Simulation summary

Within DD-RSH-CAM, a neutral missing phosphorus atom (v_P) in Al4 As3 P1 [Pm] (32-site supercell) (remark: doubtful) is found to have a net spin magnetic moment per cell of 0.250 μ_B and a largest single-site spin moment (m_max) of 0.027 μ_B.
A neutral missing indium atom (v_In) (next to 1 N) in In5 N1 P4 [I4̄] (30-site supercell) was studied in r2SCAN, where its net spin magnetic moment per cell equals 0.995 μ_B and its largest single-site spin moment (m_max) equals 0.100 μ_B.
A neutral Ta vacancy (site 1 of 2) in LaAlTa2O8 [Cm] (24-atom cell) was studied in PBEsol (remark: doubtful), where its net spin magnetic moment per cell equals 1 μ_B.
Within LDA, a boron-on-germanium substitution (B_Ge) (site 2 of 8) in Ge8 S3 Se1 Te4 [P1] (1/16 substitution) (remark: doubtful: the moment doesn't fit the electron count, so bands are partly filled on this k-mesh) is found to have a net spin magnetic moment per cell of 0.853 μ_B and a largest single-site spin moment (m_max) of 0.506 μ_B.